Calculated properties

Crystal  Case  Method  Remark  Bader charge of O (ground state) [e]  Bader charge of O (with the core hole, counting its charge) [e]  Adsorbate's gain of Bader electrons with the core hole (which overstates the charge transfer)
α-cristobalite SiO2(101) with 4.9 Q³ silanols/nm²  O atom (in C10H11HfO; bonded to H and Hf; accepting an H bond from O, donating an H bond to O) of the adsorbed product of the step O-Hf(C5H5)2Cl* + H2O → O-Hf(C5H5)2(OH)* + HCl (earlier: HfCp2Cl2 binds at O-H and loses Cl as HCl), surface coverage 0.61 nm⁻²  r²SCAN on r²SCAN+rVV10 geometries  the product may have lower forms  -1.27  -0.78  0.14